DFT results

Calculations on cyclo[CCCH$_{2}$CH$_{2}$CCCH$_{2}$CH]* + O* → cyclo[CCCH$_{2}$CH$_{2}$CCCHCH]* + OH* on Ru(0001) with harmonic transition-state theory on RPBE//rev-vdW-DF2 yield a log10 of the forward rate coefficient in s⁻¹ per surface site at 200 °C, for unit coverages of the reactants of -2.9, a log10 of the forward rate coefficient in s⁻¹ per surface site at 300 °C, for unit coverages of the reactants of -0.1, a log10 of the forward rate coefficient in s⁻¹ per surface site at 400 °C, for unit coverages of the reactants of 2.0 and a log10 of the reverse rate coefficient in s⁻¹ per surface site at 300 °C, for unit coverages of the reacting species of 2.8.
Calculations on the surface reaction SiH$_{2}$Cl$_{2}$_ads → SiHCl$_{2}$_ads + H_ads on single-crystal W(110) with harmonic transition-state theory on rev-vdW-DF2 (remark: this method missed its lab check on barriers; it probably has a faster way to split) yield a decadic logarithm of the forward rate coefficient in s⁻¹ at 200 °C of 12.9, a decadic logarithm of the forward rate coefficient in s⁻¹ at 300 °C of 13.0, a decadic logarithm of the forward rate coefficient in s⁻¹ at 400 °C of 13.0, a log10 of the reverse rate coefficient in s⁻¹ per surface site at 300 °C, for unit coverages of the reacting species of 10.7 and a log10 of the reactive sticking probability at 300 °C of 0.0.
Calculations on *CH$_{3}$NH$_{2}$ decomposition to *CH$_{3}$ + *NH$_{2}$ over the Ni/Si-terminated (010) facet of NiSi (lattice constants b < a < c) with harmonic transition-state theory on r2SCAN+rVV10//rev-vdW-DF2 (remark: the same calculation in rev-vdW-DF2 missed its lab check on barriers) yield a decadic logarithm of the forward rate coefficient in s⁻¹ at 200 °C of -7.4, a decadic logarithm of the forward rate coefficient in s⁻¹ at 300 °C of -3.7, a decadic logarithm of the forward rate coefficient in s⁻¹ at 400 °C of -1.1, a log10 of the reverse rate coefficient in s⁻¹ per surface site at 300 °C, for unit coverages of the reacting species of -13.0 and a log10 of the reactive sticking probability at 300 °C of -6.9.
Calculations on the surface reaction AlCl$_{2}$_ads → AlCl_ads + Cl_ads on single-crystal Ir(111) with harmonic transition-state theory on rev-vdW-DF2 (remark: this method missed its lab check on barriers) yield a decadic logarithm of the forward rate coefficient in s⁻¹ at 200 °C of 9.0, a decadic logarithm of the forward rate coefficient in s⁻¹ at 300 °C of 9.7, a decadic logarithm of the forward rate coefficient in s⁻¹ at 400 °C of 10.2 and a log10 of the reverse rate coefficient in s⁻¹ per surface site at 300 °C, for unit coverages of the reacting species of 10.1.
Calculations on the surface reaction SiH$_{4}$(ads) + Cl(ads) → SiH$_{3}$(ads) + HCl(ads) on Mo(110) bearing 8.9 preadsorbed Cl per nm² (1.12 nm² of surface per periodic cell) with harmonic transition-state theory on rev-vdW-DF2 (remark: this method missed its lab check on clean surfaces' barriers; an adsorbed state may be short-lived; it may split as it lands; a lower path, on which other bonds change too, may exist; only an estimate, as no saddle converged) yield a log10 of the forward rate coefficient in s⁻¹ per surface site at 200 °C, for unit coverages of the reactants of -8.9, a log10 of the forward rate coefficient in s⁻¹ per surface site at 300 °C, for unit coverages of the reactants of -5.5 and a log10 of the forward rate coefficient in s⁻¹ per surface site at 400 °C, for unit coverages of the reactants of -3.2.
Calculations on the reaction SiBrCH3* → CH3* + SiBr* on Si-terminated C54-TiSi2(111) with harmonic transition-state theory on r2SCAN+rVV10//rev-vdW-DF2 (remark: the same calculation in rev-vdW-DF2 missed its lab check on barriers) yield a decadic logarithm of the forward rate coefficient in s⁻¹ at 200 °C of -2.9, a decadic logarithm of the forward rate coefficient in s⁻¹ at 300 °C of -0.2 and a decadic logarithm of the forward rate coefficient in s⁻¹ at 400 °C of 1.8.
With harmonic transition-state theory on RPBE//rev-vdW-DF2, we obtain for the reaction of adsorbed Ta(CH$_{3}$)$_{2}$ with adsorbed H to form adsorbed Ta(CH$_{3}$) and adsorbed CH$_{4}$ on the Al-terminated (110) facet of Al$_{3}$Ta (remark: a lower minimum lies just before the saddle) a log10 of the forward rate coefficient in s⁻¹ per surface site at 200 °C, for unit coverages of the reactants of 4.6, a log10 of the forward rate coefficient in s⁻¹ per surface site at 300 °C, for unit coverages of the reactants of 6.0 and a log10 of the forward rate coefficient in s⁻¹ per surface site at 400 °C, for unit coverages of the reactants of 6.9.
With harmonic transition-state theory on r2SCAN+rVV10//rev-vdW-DF2, we obtain for AlH$_{3}$F* dissociation to AlH$_{2}$F* + H* on the IrAl(110) surface exposing both Al and Ir (remark: the same calculation in rev-vdW-DF2 missed its lab check on barriers; the barrier may be too low, as DFT didn't follow the whole path) a decadic logarithm of the forward rate coefficient in s⁻¹ at 200 °C of 11.4, a decadic logarithm of the forward rate coefficient in s⁻¹ at 300 °C of 11.7 and a decadic logarithm of the forward rate coefficient in s⁻¹ at 400 °C of 12.0.
With harmonic transition-state theory on rev-vdW-DF2, we obtain for the decomposition of adsorbed Al(CH$_{3}$CH(CH$_{2}$)CH$_{3}$)I to surface-bound Al(CH$_{3}$CH(CH$_{2}$)CH$_{3}$) and an adsorbed iodine atom on the Al/Sc-terminated (111) surface of Al$_{3}$Sc (remark: this method missed its lab check on barriers) a decadic logarithm of the forward rate coefficient in s⁻¹ at 200 °C of 11.8, a decadic logarithm of the forward rate coefficient in s⁻¹ at 300 °C of 11.9, a decadic logarithm of the forward rate coefficient in s⁻¹ at 400 °C of 12.0 and a log10 of the reverse rate coefficient in s⁻¹ per surface site at 300 °C, for unit coverages of the reacting species of 11.0.
Calculations on the reaction TiCpCl2* → TiCpCl* + Cl* on Al-terminated γ-TiAl(110) with harmonic transition-state theory on RPBE//rev-vdW-DF2 (remark: may include the slab's own magnetism) yield a decadic logarithm of the forward rate coefficient in s⁻¹ at 200 °C of 10.2, a decadic logarithm of the forward rate coefficient in s⁻¹ at 300 °C of 10.7, a decadic logarithm of the forward rate coefficient in s⁻¹ at 400 °C of 11.0 and a log10 of the reverse rate coefficient in s⁻¹ per surface site at 300 °C, for unit coverages of the reacting species of 10.9.
Calculations on the splitting of adsorbed O$_{2}$ into 2 oxygen adatoms on the (111) surface of rhodium precovered with 1.9 ethylcyclopentadienyl ligands per square nanometer (1.57 nm² of surface per periodic cell) with harmonic transition-state theory on r2SCAN+rVV10//rev-vdW-DF2 (remark: the same calculation in rev-vdW-DF2 missed its lab check on clean surfaces' barriers; the slab's lower magnetic state isn't used) yield a decadic logarithm of the forward rate coefficient in s⁻¹ at 200 °C of 11.7, a decadic logarithm of the forward rate coefficient in s⁻¹ at 300 °C of 11.9, a decadic logarithm of the forward rate coefficient in s⁻¹ at 400 °C of 12.1 and a log10 of the reverse rate coefficient in s⁻¹ per surface site at 300 °C, for unit coverages of the reacting species of -9.2.
With harmonic transition-state theory on optB88-vdW//rev-vdW-DF2, we obtain for Al(CH$_{3}$)BrCl* dissociation to AlBrCl* + CH$_{3}$* on Al$_{3}$Ti(110)-Al (remark: the same calculation in rev-vdW-DF2 missed its lab check on barriers) a decadic logarithm of the forward rate coefficient in s⁻¹ at 200 °C of 8.5, a decadic logarithm of the forward rate coefficient in s⁻¹ at 300 °C of 9.1, a decadic logarithm of the forward rate coefficient in s⁻¹ at 400 °C of 9.6, a log10 of the reverse rate coefficient in s⁻¹ per surface site at 300 °C, for unit coverages of the reacting species of 11.5 and a log10 of the reactive sticking probability at 300 °C of 0.0.
Calculations on dissociation of adsorbed TaH$_{3}$ into TaH$_{2}$* and H* on Si-terminated TaSi$_{2}$(10$\bar{1}$2) with harmonic transition-state theory on r2SCAN+rVV10//rev-vdW-DF2 (remark: the same calculation in rev-vdW-DF2 missed its lab check on barriers; the surface itself rearranges) yield a decadic logarithm of the forward rate coefficient in s⁻¹ at 200 °C of 9.3, a decadic logarithm of the forward rate coefficient in s⁻¹ at 300 °C of 10.0, a decadic logarithm of the forward rate coefficient in s⁻¹ at 400 °C of 10.5 and a log10 of the reverse rate coefficient in s⁻¹ per surface site at 300 °C, for unit coverages of the reacting species of 9.1.
With harmonic transition-state theory on rev-vdW-DF2, we obtain for the reaction CH3CH(CH3)N* + O* → CH3C(CH3)N* + OH* on Ni(111) (remark: this method missed its lab check on barriers) a log10 of the forward rate coefficient in s⁻¹ per surface site at 200 °C, for unit coverages of the reactants of 1.7, a log10 of the forward rate coefficient in s⁻¹ per surface site at 300 °C, for unit coverages of the reactants of 3.8, a log10 of the forward rate coefficient in s⁻¹ per surface site at 400 °C, for unit coverages of the reactants of 5.2 and a log10 of the reverse rate coefficient in s⁻¹ per surface site at 300 °C, for unit coverages of the reacting species of 3.8.
With harmonic transition-state theory on RPBE//rev-vdW-DF2, we obtain for the reaction cyclo[CCHCHCHCH]* → CHCHCHCHC* on Si-terminated ZrSi2(021) (axes c < a < b) a decadic logarithm of the forward rate coefficient in s⁻¹ at 200 °C of 3.3, a decadic logarithm of the forward rate coefficient in s⁻¹ at 300 °C of 5.2, a decadic logarithm of the forward rate coefficient in s⁻¹ at 400 °C of 6.5 and a log10(k$_{rev}$/s⁻¹) at 300 °C of 6.1.
With harmonic transition-state theory on optB88-vdW//rev-vdW-DF2, we obtain for dissociation of adsorbed SiBr$_{2}$I$_{2}$ into SiBrI$_{2}$* and Br* on Si-terminated Mo$_{3}$Si(110) (remark: the same calculation in rev-vdW-DF2 missed its lab check on barriers; no saddle, and the path may rise further) a decadic logarithm of the forward rate coefficient in s⁻¹ at 200 °C of 10.4, a decadic logarithm of the forward rate coefficient in s⁻¹ at 300 °C of 10.8, a decadic logarithm of the forward rate coefficient in s⁻¹ at 400 °C of 11.1, a log10 of the reverse rate coefficient in s⁻¹ per surface site at 300 °C, for unit coverages of the reacting species of 6.4 and a log10 of the reactive sticking probability at 300 °C of 0.0.